the gas-phase dissociative ionization e⁻ + Ir(iPr-amd)(C2H4) → Ir(C2H4)⁺ + iPr-amd + 2 e⁻ (iPr-amd: N,N'-diisopropylacetamidinato) was studied in PBE0-D3(BJ)//ωB97X-D3(BJ) (remark: not checked against measurements), where its thermochemical onset at 0 K equals 11.21 eV.

A surface Ru atom (bonded to 9 Ru, and to N of the adsorbate; 1.2 Å below the adsorbate-free surface's top heavy atom) beside intact adsorbed NH on 0.25 ML O(hcp)/Ru(0001)-(2×2) (at a coverage of 0.99/nm²) was studied in RPBE ΔSCF on r²SCAN+rVV10 geometries, where its BE(Ru 3d5/2) relative to the Fermi edge with single-line experimental calibration equals 279.75 eV and its ΔBE(Ru 3d5/2) vs. the substrate peak equals -0.25 eV.

Within r2SCAN meta-GGA, the complex formed by a N-on-S substitution and the H interstitial (N_S–H_i) in tungstenite (WS2) (P6_3/mmc, no. 194) (2H polytype, at the measured lattice, charge 0, C3v symmetry, local vibrational mode: the 2nd highest of 4, a bend or wag of H across its bond to N, 2-fold degenerate) is found to have a change in harmonic wavenumber upon deuteration at the defect's H site of -208.9 cm⁻¹, a harmonic isotopic frequency ratio ω_H/ωD (D substituted for the H atom of the defect) of 1.299 and a harmonic wavenumber shift Δν for ¹⁵N-for-¹⁴N substitution at the defect's nitrogen atom of -3.3 cm⁻¹.

Within HSE06 on r²SCAN geometries, 3C-SiC (space group F-43m) doped with 1.5×10²¹ cm⁻³ S occupying 3.12% of the C sites (periodic charge-neutral doping, pristine r2SCAN lattice constants, SOC not included) (remark: not checked against measurements) is found to have a free electrons per dopant of 2 and a theoretical Eg (undoped host) of 2.223 eV.

The reaction Cu(PF3)* + 2 Cl* → Cu vacancy + CuCl2(PF3)(g) at a top Cu atom (originally bonded to 4 Cl) on CuCl2(001) surface (1.67 nm² slab cell) was studied in HSE06-D3(BJ)//r²SCAN+rVV10 (remark: not checked against measurements; a lower magnetic state may exist; a state may be metastable; its electronic state is in doubt), where its energy to desorb the etch product equals 2.47 eV.

cubic SrTiO3 (Pm-3m) with F on 1.23% of the O sites (6.2×10²⁰ cm⁻³) (periodic array of neutral dopants, at the undoped r2SCAN lattice) was studied in r2SCAN meta-GGA (remark: not checked against measurements; forms that distort the whole host were lower), where its SOC-induced change in EF − E_CBM (undoped host, rigid-band approximation, same electron concentration) equals 0.009 eV.

the gas-phase dissociation MoCl2(NCMe)2⁻ (rearranged) → MoCl(NCMe)2⁻ + Cl (NCMe: acetonitrile) was studied in ωB97M-V//ωB97X-D3(BJ) (remark: not checked against measurements; the ion may have a lower form), where its ΔE of dissociation at 0 K equals 3.46 eV.

An ordered alloy formed by replacing 1 out of every 16 W atoms with Ta in W (Im-3m, no. 229) (neutral W15Ta supercell, space group Pm-3m, uniaxial tension along [100], transverse stresses relaxed) was studied in r2SCAN meta-GGA, where its dilatation at 15% applied strain in tension equals 5.3 %, its dilatation at 17.5% applied strain in tension equals 5.7 %, its dilatation at 18.8% applied strain in tension equals 5.8 % and its dilatation at 20% applied strain in tension equals 5.8 %.